## orthorhombic AgAuNi2 [Pmm2, no. 25]
MACE-MPA-0 (machine-learned potential) results
shear modulus (Hill average): 44.25 GPa
Young's modulus (Hill average): 119.2 GPa
Poisson's ratio (Hill average): 0.347
longitudinal speed of sound in a polycrystal: 3.973 km/s
transverse speed of sound in a polycrystal: 1.924 km/s
elastic Debye temperature: 263.0 K